Calculated properties

Crystal & Space group & Functional & Remark & Result \\
\hline
rhombohedral ZrBaS$_3$ & R-3c & vdW-DF-C09 & - & hole effective mass m$_h$* harmonically averaged over directions 0.318 m₀ \\
Si3Ge3N8 & R-3m & r2SCAN+rVV10 & - & hole effective mass m$_h$* harmonically averaged over directions 0.802 m₀ \\
tetragonal MgCaRb$_2$Sb$_2$ & P-4m2 & DFT-PBEsol & doubtful & hole effective mass m$_h$* harmonically averaged over directions 0.815 m₀ \\
trigonal NbTaSrCaBa$_2$O$_9$ & P3m1 & r2SCAN+D3(BJ) & doubtful & hole effective mass m$_h$* harmonically averaged over directions 1.995 m₀ \\
monoclinic GaY$_5$N$_6$ & P2/m & TASK & - & hole effective mass m$_h$* harmonically averaged over directions 0.436 m₀ \\
monoclinic AuScBaTe$_3$ & P2$_1$/m & DFT-r2SCAN & - & hole effective mass m$_h$* harmonically averaged over directions 0.341 m₀ \\
monoclinic AlRhCl$_6$ & C2 & rVV10 & doubtful & hole effective mass m$_h$* harmonically averaged over directions 2.295 m₀ \\
rhombohedral ordered Cs$_{0.5}$K$_{1.5}$Pb$_2$O$_3$ & R3 & DFT (LDA) & - & hole effective mass m$_h$* harmonically averaged over directions 0.292 m₀; mixing energy relative to K$_2$Pb$_2$O$_3$ and Cs$_2$Pb$_2$O$_3$ in the I213 structure 14.48 meV per atom \\
KYF4 & P4/mmm & TPSS & doubtful & hole effective mass m$_h$* harmonically averaged over directions 2.488 m₀ \\
cubic HfAg$_3$NaS$_4$ & P-43m & mBJ & - & hole effective mass m$_h$* harmonically averaged over directions 0.989 m₀ \\
orthorhombic Zn$_6$SeTe$_5$ & Pmm2 & DFT-PBEsol & - & hole effective mass m$_h$* harmonically averaged over directions 0.198 m₀; arithmetic mean of the Voigt and Reuss shear moduli 24.77 GPa; VRH Young's modulus 64.17 GPa; ν$_{VRH}$ 0.295; speed of sound (longitudinal, polycrystalline) 3.867 km/s \\
trigonal SrNa$_2$S$_2$ & P-3m1 & mTASK & doubtful & hole effective mass m$_h$* harmonically averaged over directions 2.328 m₀ \\
trigonal ThAg$_2$Br$_6$ & P-31m & rVV10 & doubtful & hole effective mass m$_h$* harmonically averaged over directions 1.169 m₀ \\
Na2CrOCl5 & Cm & DFT-PBEsol & doubtful & hole effective mass m$_h$* harmonically averaged over directions 5.951 m₀ \\
rhombohedral HgBeS$_2$ & R3m & DFT-PBEsol & - & hole effective mass m$_h$* harmonically averaged over directions 0.332 m₀; arithmetic mean of the Voigt and Reuss shear moduli 28.69 GPa; VRH Young's modulus 75.74 GPa; ν$_{VRH}$ 0.320; speed of sound (longitudinal, polycrystalline) 4.288 km/s \\
tetragonal Li$_2$SrO$_2$ & I4$_1$/amd & r2SCAN+D4 & doubtful & hole effective mass m$_h$* harmonically averaged over directions 1.717 m₀ \\